First-principles data

According to DFT-PBEsol, CdZnSnO4 [Imma] ((010) plane strained biaxially by +1.6%) has a strain-induced change in total energy of 4.057 meV per atom and an avg. in-plane stress (+ = tension) of 3.348 GPa.
According to SevenNet-l3i5 (machine-learned potential), Sn2Si7C [P1] ((001) plane strained biaxially by -2.4%) (remark: doubtful: it relaxed to a cell whose proportions differ from the given one's by over 8%) has a strain-induced change in total energy of 7.787 meV per atom and an avg. in-plane stress (+ = tension) of -2.541 GPa.
According to MACE-MPA-0 (machine-learned potential), lanthanum(III) oxide [P6/mmm] ((0001) plane strained biaxially by -2%) has a strain-induced change in total energy of 9.698 meV per atom and an avg. in-plane stress (+ = tension) of -3.460 GPa.
At the MACE-MPA-0 (machine-learned potential) level, bismuth orthovanadate [P4/nbm] (+2% equibiaxial strain in (001), other strain components zero) shows a strain-induced change in total energy of 7.144 meV per atom and an avg. in-plane stress (+ = tension) of 4.188 GPa.
At the rigid-ion Morse (force field) level, Ba2SrTi3O9 [P-3m1] (-1% uniaxial strain along [11-20]) shows a strain-induced change in total energy of 0.961 meV per atom and a stress along the uniaxial loading direction (positive for tension) of -2.482 GPa.
According to MEAM (force field), Fe2Co [R32] (-2.25% biaxial strain in the (0001) plane, other dimensions held) has a strain-induced change in total energy of 18.01 meV per atom and an avg. in-plane stress (+ = tension) of -11.87 GPa.
According to PBE+D3(BJ), GeSi2O6 [C222] ((010) plane strained biaxially by +1.6%) has a strain-induced change in total energy of 3.824 meV per atom and an avg. in-plane stress (+ = tension) of 2.747 GPa.
According to rigid-ion Morse (force field), Zr2TiGeO8 [Cm] (-2.4% biaxial strain in the (010) plane) (remark: doubtful: it relaxed to a cell whose proportions differ from the given one's by over 8%) has a strain-induced change in total energy of 22.57 meV per atom and an avg. in-plane stress (+ = tension) of -12.44 GPa.
According to rigid-ion Morse (force field), tetragonal barium titanium oxide [P4mm] ((110) plane strained biaxially by +3%) (remark: doubtful) has a strain-induced change in total energy of 23.47 meV per atom and an avg. in-plane stress (+ = tension) of 9.306 GPa.
At the DFT-PBEsol level, InGaS3 [C2/m] ((001) plane strained biaxially by -0.5%) shows a strain-induced change in total energy of 0.579 meV per atom and an avg. in-plane stress (+ = tension) of -0.696 GPa.
At the WC level, ordered PbS0.5Se0.5 [Pmm2] (+1% strain along the [010] axis, no transverse cell relaxation) (remark: doubtful) shows a strain-induced change in total energy of 1.214 meV per atom and a stress along the uniaxial loading direction (positive for tension) of 1.376 GPa.
At the GFN1-xTB (tight binding) level, SnBi4Te7 [P-3m1] ((0001) plane strained biaxially by +0.75%) shows a strain-induced change in total energy of 0.550 meV per atom and an avg. in-plane stress (+ = tension) of 0.395 GPa.
According to MACE-MPA-0 (machine-learned potential), Sr2ScTaO6 [C2/c] ((001) plane strained biaxially by +1.5%) has a strain-induced change in total energy of 4.788 meV per atom and an avg. in-plane stress (+ = tension) of 3.629 GPa.
According to MACE-MPA-0+D3(BJ) (machine-learned potential), ordered Hf0.5Zr0.5S0.75Se1.25 [P3m1] ((0001) plane strained biaxially by +2%) has a strain-induced change in total energy of 7.849 meV per atom and an avg. in-plane stress (+ = tension) of 2.594 GPa.
According to PET-MAD-S 1.6 (machine-learned potential), rhombohedral Ba2BiTaO6 ((0001) plane strained biaxially by +2%) has a strain-induced change in total energy of 8.842 meV per atom and an avg. in-plane stress (+ = tension) of 4.491 GPa.
According to DFT-PBE, layered hexagonal aluminium nitride (uniaxial strain ∥ [0001]: +2.4%) has a strain-induced change in total energy of 3.239 meV per atom and a stress along the uniaxial loading direction (positive for tension) of 4.276 GPa.
According to DFT-r2SCAN, lead zirconium oxide [P4mm] ((100) plane strained biaxially by +2.4%) has a strain-induced change in total energy of 11.21 meV per atom and an avg. in-plane stress (+ = tension) of 4.723 GPa.
According to DFT-PBEsol, TiMnGa2 [Cmmm] (+2.25% biaxial strain in the (001) plane) (remark: doubtful) has a strain-induced change in total energy of 7.697 meV per atom.
At the DFT-PBE level, ScIn4AlN6 [Cm] (uniaxial strain ∥ [100]: +2%) shows a strain-induced change in total energy of 2.786 meV per atom and a stress along the uniaxial loading direction (positive for tension) of 3.107 GPa.
According to PET-OMat-S (machine-learned potential), FeAlF5 [Immm] (uniaxial strain ∥ [010]: +0.75%) has a strain-induced change in total energy of 0.252 meV per atom and a stress along the uniaxial loading direction (positive for tension) of 0.902 GPa.
At the EAM (force field) level, FePtNi [P3m1] ((0001) plane strained biaxially by -1.5%) shows a strain-induced change in total energy of 5.917 meV per atom and an avg. in-plane stress (+ = tension) of -5.372 GPa.
At the SevenNet-0 (machine-learned potential) level, TaWN2 [P3m1] ((0001) plane strained biaxially by +3%) shows a strain-induced change in total energy of 27.99 meV per atom and an avg. in-plane stress (+ = tension) of 11.03 GPa.
According to rigid-ion Morse (force field), Ti2GeO6 [C222] (+2.4% uniaxial strain along [100]) has a strain-induced change in total energy of 2.225 meV per atom and a stress along the uniaxial loading direction (positive for tension) of 1.631 GPa.
According to DFT-PBE, MgSnGe2Sb4 [Cm] (+3% strain along the [010] axis, no transverse cell relaxation) (remark: doubtful) has a strain-induced change in total energy of 6.145 meV per atom.